First-principles data

[r²SCAN ΔSCF on r²SCAN+rVV10 geometries] am-SiO2 with a surface OH concentration of 4.1 per nm², O atom (in a molecule with no bond to the surface; bonded to C and Si; accepting an H bond from O) of intact adsorbed SiMe3(OEt), θ = 0.69 nm⁻² (remark: its lab check passed, but had no case like this; one small patch, and a learned potential made the glass; the surface is metastable, as it has a lower form): O 1s binding energy (referenced to the vacuum level of the adsorbate-free surface, calibrated to one measured line) = 537.58 eV, O 1s binding energy shift relative to the substrate peak = -0.63 eV, initial-state contribution to the substrate-referenced oxygen 1s binding-energy shift = -0.46 eV, O 1s XPS shift due to final-state effects, measured from the substrate's own peak = -0.17 eV
[PBEsol ΔSCF on r²SCAN+rVV10 geometries] am-Al2O3 with a surface OH concentration of 7.2 per nm², surface O atom (bonded to 2 Al, and to O of the adsorbate; 3.3 Å below the adsorbate-free surface's top heavy atom) beside adsorbed atomic O, θ = 0.90 nm⁻² (remark: one small patch, and a learned potential made the glass; the surface is metastable, as it has a lower form; at best metastable, as a reacted form is lower; a bond of the surface opens; less sure, as electrons probably drifted into a level that the hole pulls down): O 1s binding energy (referenced to the vacuum level of the adsorbate-free surface, calibrated to one measured line) = 537.96 eV, O 1s binding energy shift relative to the substrate peak = 1.91 eV
[r²SCAN ΔSCF on r²SCAN+rVV10 geometries] bare Ru(0001), O atom (bonded to H and C, and to Ru of the surface) of intact adsorbed MeOH, coverage 0.99 per nm²: oxygen 1s electron binding energy below the Fermi level after calibration against a single experimental peak = 533.10 eV
[HSE06 ΔSCF on r²SCAN+rVV10 geometries] clean monoclinic HfO2(-111) surface, surface O atom (bonded to H and 2 Hf; donating an H bond to S; 0.1 Å above the adsorbate-free surface's top heavy atom) beside reacted EtSH (split into C2H5S (on Hf) and H (on O)), θ = 0.76 nm⁻² (remark: its lab check passed, but had no case like this; other products may be lower): O 1s binding energy (referenced to the vacuum level of the adsorbate-free surface, calibrated to one measured line) = 536.83 eV, O 1s binding energy shift relative to the substrate peak = 1.35 eV